Computed values

With r2SCAN, we obtain for Rb2PtO2 (space group I4/mmm) an electron effective mass of 13.00 m_e.
With r2SCAN+rVV10, we obtain for Hg5KCl11 (space group C2/m, #12) an electron effective mass of 0.48 m_e.